First-principles data

[GGA-PBEsol] Ba2AuO3 in Immm, #71: density of states within about 0.2 eV of the Fermi level = 0.076 states/eV per atom, shear modulus (Hill average) = 38.07 GPa, Young's modulus (Hill average) = 99.64 GPa, Poisson's ratio (Hill average) = 0.309, longitudinal speed of sound in a polycrystal = 4.140 km/s, transverse speed of sound in a polycrystal = 2.178 km/s
[r²SCAN] Pb4Zn2SnTe7 in R3m (remark: doubtful: the gap is so narrow that the bands may be crossed or inverted): calculated band gap = 0.13 eV
[GGA-PBEsol] Na2GeN2 in I4/mmm, #139, under biaxial strain of -0.75% in the (100) plane (remark: without LO-TO splitting): top optical phonon = 964 cm-1
[r²SCAN] Al3PAs2 in I-4m2, #119, 2 GPa (remark: without LO-TO splitting): top optical phonon = 445 cm-1
[HSE] InGa2AlP4 in P-4m2, -0.5% biaxial strain in the (001) plane: calculated smallest direct gap = 2.191 eV
[r²SCAN] Mg2GeO4 (magnesium orthogermanate) in Cmc21, #36: static permittivity = 18.3
[r²SCAN+D3(BJ)-ATM] CsRbLi2Zn2O4 in C222, #21, +2% strain applied along the [001] axis: lowest optical phonon at the zone centre (negative if imaginary) = 49.58 cm⁻¹, mean electronic relative permittivity = 3.429, long-wavelength refractive index (mean over directions) = 1.852
[GGA-PBEsol] Co2RhNi3Mg6 in Immm, #71, under biaxial strain of -2% in the (001) plane (remark: without LO-TO splitting): top optical phonon = 364 cm-1
[DD-RSH-CAM] MgHfSiO5 in C2/c: calculated band gap = 8.16 eV
[SevenNet-l3i5 (machine-learned potential)] Cd4STe3 in Pmn21, #31: energy of formation = -0.50 eV/atom
[SevenNet-l3i5 (machine-learned potential)] V3Al in Cmmm: energy of formation = -0.10 eV/atom
[PET-MAD-S 1.6+D3(BJ) (machine-learned potential)] Ca2In2S5 in P-3m1, #164, under biaxial strain of +1.6% in the (0001) plane: energy relative to the unstrained cell = 3.868 meV/atom, mean in-plane stress, positive in tension = 1.521 GPa